{"compound": "H-decorated O vacancy near the interface of amorphous HfO2 on amorphous In2O3", "system": "in the amorphous HfO2, 1.0 Å away from interface 1", "method": "HSE06", "remark": "one site in one model; the passivant doesn't stay bonded at the defect; its depth differs with its charge", "net spin moment of the cell at charge +3 [μ_B]": 0.00, "shortest bond distance from the H atom, to a neighbouring O, charge state +3 [Å]": 0.977, "intrinsic atomic orbital charge, H atom, q = +3 [e]": 0.37}
{"compound": "vacant O site near the boundary between SiO2 and GaN(1-100)", "system": "z = 5.4 Å into a-SiO2 (z = 0 at interface 2), bonding neighbors: 2 Si", "method": "HSE06", "remark": "one site in one model", "net spin moment of the cell at charge +1 [μ_B]": 1, "shortest Si-Si distance across the vacancy in charge state +1 [Å]": 3.00, "maximum on-site spin moment from Hirshfeld partitioning, on Si, charge state +1 [μ_B]": 0.34}
{"compound": "interstitial O near the interface of amorphous SiO2 on amorphous InGaZnO4", "system": "0.4 Å into the amorphous InGaZnO4 from interface 2, bonded to 1 O + 1 Si at charge +1, bonded to 1 Si + 1 Zn at charge -2", "method": "HSE06", "remark": "one site in one model", "net spin moment of the cell at charge +1 [μ_B]": 1, "nearest-neighbor distance of the O atom, to O, charge state +1 [Å]": 1.311, "intrinsic atomic orbital charge, O atom, q = +1 [e]": -0.24, "maximum on-site spin moment from Hirshfeld partitioning, on O, charge state +1 [μ_B]": 0.55}
{"compound": "interstitial C near the interface of SiO2 on 4H-SiC(1-100)", "system": "0.9 Å into the 4H-SiC from interface 1, bonded to 3 C at charge +2, bonded to 3 C + 1 Si at charge -4", "method": "HSE06", "remark": "one site in one model; the defect moves or rebonds away from this site", "net spin moment of the cell at charge -4 [μ_B]": 0.00, "nearest-neighbor distance of the C atom, to C, charge state -4 [Å]": 1.533, "intrinsic atomic orbital charge, C atom, q = -4 [e]": -0.27}
{"compound": "O vacancy with added Cl near the interface of orthorhombic Hf0.5Zr0.5O2(100) on amorphous SiO2", "system": "within orthorhombic-phase Hf0.5Zr0.5O2 at a distance of 0.3 Å from interface 1", "method": "HSE06", "remark": "one site in one model", "net spin moment of the cell at charge +2 [μ_B]": 1, "shortest bond distance from the Cl atom, to a neighbouring Hf, charge state +2 [Å]": 2.599, "intrinsic atomic orbital charge, Cl atom, q = +2 [e]": -0.07, "maximum on-site spin moment from Hirshfeld partitioning, on O, charge state +2 [μ_B]": 0.43}
{"compound": "regular Si-Si bond with added F near the interface of Si4O5N2 on Si(001)", "system": "depth in Si = 1.0 Å, relative to interface 1", "method": "HSE06", "remark": "one site in one model; the defect moves or rebonds away from this site", "net spin moment of the cell at charge 0 [μ_B]": 1, "shortest bond distance from the F atom, to a neighbouring Si, charge state 0 [Å]": 1.616, "intrinsic atomic orbital charge, F atom, q = 0 [e]": -0.54, "maximum on-site spin moment from Hirshfeld partitioning, on Si, charge state 0 [μ_B]": 0.47}
{"compound": "an O vacancy with added H near the interface of amorphous Al2O3 on amorphous InGa3Zn2O8", "system": "5.2 Å into the amorphous Al2O3 from interface 1", "method": "HSE06", "remark": "one site in one model", "net spin moment of the cell at charge +1 [μ_B]": 0.00, "shortest bond distance from the H atom, to a neighbouring Al, charge state +1 [Å]": 1.673, "intrinsic atomic orbital charge, H atom, q = +1 [e]": -0.24}
{"compound": "N substitutional at the Te site of freestanding single-layer 2H-MoTe2", "method": "HSE06", "remark": "such sites, shapes and spins missed their lab check", "total spin moment, charge state -1 [μ_B]": 0.0, "nearest-neighbor distance of the N atom (to Mo) in the -1 charge state [Å]": 1.98, "Bader net charge on nitrogen in charge state -1 [e]": -1.24}
{"compound": "a Ga dangling bond (backed by two As and one O) near the interface of Al2O3 on cation-terminated In0.5Ga0.5As(001)", "system": "0.3 Å into the In0.5Ga0.5As from interface 2, the lower cation-terminated (001) face of In0.5Ga0.5As against Al2O3", "method": "HSE06", "remark": "one site in one model; its depth differs with its charge", "net spin moment of the cell at charge -1 [μ_B]": 0.00, "shortest bond distance from the Ga atom, to a neighbouring O, charge state -1 [Å]": 1.917, "intrinsic atomic orbital charge, Ga atom, q = -1 [e]": 0.44}
{"compound": "Sc substitutional at the Mo site of freestanding single-layer 2H-MoS2", "method": "HSE06", "remark": "the spin is unsure; may be a broken-symmetry spin state; such sites, shapes and spins missed their lab check", "total spin moment, charge state +1 [μ_B]": 0.0}
{"compound": "O vacancy adjacent to the Si(001)/SiO2 interface in model 2", "system": "z = 5.2 Å into a-SiO2 (z = 0 at interface 1), bonding neighbors: 2 Si", "method": "HSE06", "remark": "one site in one model", "net spin moment of the cell at charge 0 [μ_B]": 0.00, "shortest Si-Si distance across the vacancy in charge state 0 [Å]": 2.49}
{"compound": "N-decorated O vacancy near the interface of amorphous Al2O3 on amorphous InGaZnO4", "system": "in the amorphous InGaZnO4, 1.6 Å away from interface 2", "method": "HSE06", "remark": "one site in one model", "net spin moment of the cell at charge +4 [μ_B]": 1, "shortest bond distance from the N atom, to a neighbouring O, charge state +4 [Å]": 1.131, "intrinsic atomic orbital charge, N atom, q = +4 [e]": -0.01, "maximum on-site spin moment from Hirshfeld partitioning, on N, charge state +4 [μ_B]": 0.44}
{"compound": "Ga dangling bond (backed by three N) with added F near the interface of SiO2 on the polar faces of Al0.25Ga0.75N", "system": "0.5 Å from interface 1 on the Al0.25Ga0.75N side, metal-face Al0.25Ga0.75N(0001) in contact with SiO2", "method": "HSE06", "remark": "one site in one model; the passivant doesn't stay bonded at the defect; the defect moves or rebonds away from this site", "net spin moment of the cell at charge 0 [μ_B]": 0.00, "shortest bond distance from the F atom, to a neighbouring Al, charge state 0 [Å]": 1.67, "intrinsic atomic orbital charge, F atom, q = 0 [e]": -0.57}
{"compound": "SH on Se's site in free-standing monolayer 2H-MoSe2", "method": "HSE06", "remark": "the spin is unsure; such sites, shapes and spins missed their lab check", "total spin moment, charge state -1 [μ_B]": 2}
{"compound": "an adatom of F on free-standing monolayer 1T-SnS2", "method": "HSE06", "remark": "the same atoms are lower as another defect; such sites, shapes and spins missed their lab check", "total spin moment, charge state +1 [μ_B]": 0.0, "nearest-neighbor distance of the F atom (to S) in the +1 charge state [Å]": 1.59, "vertical distance of F above the outermost atomic plane, charge +1 [Å]": 1.53, "Bader net charge on fluorine in charge state +1 [e]": -0.66, "total spin moment, charge state 0 [μ_B]": 1, "nearest-neighbor distance of the F atom (to Sn) in the 0 charge state [Å]": 2.00}
{"compound": "adsorbed Bi adatom on a free-standing pentagonal PdSe2 sheet one layer thick", "method": "HSE06", "remark": "such sites, shapes and spins missed their lab check", "total spin moment, charge state +1 [μ_B]": 0.0, "nearest-neighbor distance of the Bi atom (to Se) in the +1 charge state [Å]": 2.64, "vertical distance of Bi above the outermost atomic plane, charge +1 [Å]": 0.79, "Bader net charge on bismuth in charge state +1 [e]": 1.04, "total spin moment, charge state 0 [μ_B]": 1, "nearest-neighbor distance of the Bi atom (to Se) in the 0 charge state [Å]": 2.64}
{"compound": "Zn substitutional at the Sn site of freestanding single-layer 1T-SnSe2", "method": "HSE06", "remark": "a carrier spreads over the cell; such sites, shapes and spins missed their lab check", "total spin moment, charge state +1 [μ_B]": 1, "nearest-neighbor distance of the Zn atom (to Se) in the +1 charge state [Å]": 2.41, "Bader net charge on zinc in charge state +1 [e]": 0.81}
{"compound": "F-decorated O vacancy near the interface of amorphous HfO2 on amorphous InGaZnO4", "system": "in the amorphous HfO2, 1.1 Å away from interface 1", "method": "HSE06", "remark": "one site in one model", "net spin moment of the cell at charge +1 [μ_B]": 0.00, "shortest bond distance from the F atom, to a neighbouring Hf, charge state +1 [Å]": 2.071, "intrinsic atomic orbital charge, F atom, q = +1 [e]": -0.48}
{"compound": "O vacancy decorated with 2 F atoms near the amorphous HfO2/amorphous InGaZn4O7 interface", "system": "in the amorphous InGaZn4O7, 1.8 Å away from interface 1", "method": "HSE06", "remark": "one site in one model", "net spin moment of the cell at charge 0 [μ_B]": 0.00}
{"compound": "Cl substitutional at the Se site of freestanding single-layer 1T-ZrSe2", "method": "HSE06", "remark": "such sites, shapes and spins missed their lab check", "total spin moment, charge state +1 [μ_B]": 0.0, "nearest-neighbor distance of the Cl atom (to Zr) in the +1 charge state [Å]": 2.74, "Bader net charge on chlorine in charge state +1 [e]": -0.75}
{"compound": "O vacancy decorated with 2 H atoms close to the a-Al2O3/bixbyite-In2O3(001) interface", "system": "in the amorphous Al2O3, 0.1 Å away from interface 1", "method": "HSE06", "remark": "one site in one model", "net spin moment of the cell at charge 0 [μ_B]": 0.00}
{"compound": "H interstitial near the interface between HfO2/SiO2 and Si0.75Ge0.25(001) strained to Si", "system": "0.6 Å into the amorphous SiO2 from interface 4, the lower (001) face of Si0.75Ge0.25 against SiO2, bonded to 2 Si at charge +1, bonded to 1 Si at charge -1", "method": "HSE06", "remark": "one site in one model; its depth differs with its charge", "net spin moment of the cell at charge +1 [μ_B]": 0.00, "shortest bond distance from the H atom, to a neighbouring Si, charge state +1 [Å]": 1.578, "intrinsic atomic orbital charge, H atom, q = +1 [e]": -0.11}
{"compound": "substitutional vanadium at the Zr site in free-standing monolayer 1T-ZrS2", "method": "HSE06", "remark": "such sites, shapes and spins missed their lab check", "total spin moment, charge state -2 [μ_B]": 3, "nearest-neighbor distance of the V atom (to S) in the -2 charge state [Å]": 2.57, "Bader net charge on vanadium in charge state -2 [e]": 1.35}
{"compound": "near-interface Zn_Al in an a-Al2O3/a-InGaZn4O7 stack", "system": "z = 0.4 Å into a-InGaZn4O7 (z = 0 at interface 1), bonding neighbors: 5 O", "method": "HSE06", "remark": "one site in one model", "net spin moment of the cell at charge -1 [μ_B]": 0.00, "shortest bond distance from the Zn atom, to a neighbouring O, charge state -1 [Å]": 1.888, "intrinsic atomic orbital charge, Zn atom, q = -1 [e]": 1.52}
{"compound": "near-interfacial V_O in an amorphous HfO2/Al2O3 bilayer, both layers amorphous", "system": "1.9 Å from interface 2 in a-Al2O3, coordinated by 3 Al and 1 Hf", "method": "HSE06", "remark": "one site in one model", "net spin moment of the cell at charge +1 [μ_B]": 1, "shortest Al-Al distance across the vacancy in charge state +1 [Å]": 2.83, "maximum on-site spin moment from Hirshfeld partitioning, on Hf, charge state +1 [μ_B]": 0.26}
{"compound": "O vacancy close to the Si(001)/Al2O3 interface", "system": "in amorphous Al2O3, 6.7 Å from interface 1 (Al2O3 on the top Si(001) surface), site bonded to 3 Al", "method": "HSE06", "remark": "one site in one model", "net spin moment of the cell at charge 0 [μ_B]": 0.00, "shortest Al-Al distance across the vacancy in charge state 0 [Å]": 2.46}
{"compound": "Hf adatom on freestanding monolayer 1T-HfSe2", "method": "HSE06", "remark": "the spin is unsure; such sites, shapes and spins missed their lab check", "total spin moment, charge state +1 [μ_B]": 1}
{"compound": "Ge dangling bond (backed by two Ge and one O) with added OH near the interface of SiO2 on Ge(001)", "system": "depth in Ge = 0.6 Å, relative to interface 1", "method": "HSE06", "remark": "one site in one model", "net spin moment of the cell at charge 0 [μ_B]": 0.00}
{"compound": "interstitial H near the interface of pseudomorphic Si0.5Ge0.5 on Si(001)", "system": "6.8 Å into the Si from interface 1, bonded to 2 Si at charge +1, bonded to 1 Si at charge -1", "method": "HSE06", "remark": "one site in one model", "net spin moment of the cell at charge 0 [μ_B]": 1, "shortest bond distance from the H atom, to a neighbouring Si, charge state 0 [Å]": 1.625, "intrinsic atomic orbital charge, H atom, q = 0 [e]": -0.11, "maximum on-site spin moment from Hirshfeld partitioning, on Si, charge state 0 [μ_B]": 0.17}
{"compound": "near-interfacial V_O in an amorphous HfO2/InGa3Zn2O8 bilayer, both layers amorphous", "system": "z = 2.0 Å into a-HfO2 (z = 0 at interface 2), bonding neighbors: 3 Hf", "method": "HSE06", "remark": "one site in one model; a charge may be bound only by the small cell", "net spin moment of the cell at charge 0 [μ_B]": 0.00, "shortest Hf-Hf distance across the vacancy in charge state 0 [Å]": 3.25}
{"compound": "Nb on W's site beside N on S's site in free-standing monolayer 2H-WS2", "method": "HSE06", "remark": "such sites, shapes and spins missed their lab check", "total spin moment, charge state 0 [μ_B]": 0.0, "nearest-neighbor distance of the Nb atom (to N) in the 0 charge state [Å]": 2.00, "Bader net charge on niobium in charge state 0 [e]": 1.82, "nearest-neighbor distance of the N atom (to W) in the 0 charge state [Å]": 1.98, "Bader net charge on nitrogen in charge state 0 [e]": -1.27, "total spin moment, charge state -1 [μ_B]": 1}
{"compound": "O vacancy near the monoclinic-HfO2(001)/amorphous-SiO2 interface", "system": "0.5 Å into the monoclinic HfO2 from interface 2, at a site bonded to 2 Hf + 1 Si", "method": "HSE06", "remark": "one site in one model", "net spin moment of the cell at charge +2 [μ_B]": 0.00, "shortest Si-Hf distance across the vacancy in charge state +2 [Å]": 3.97}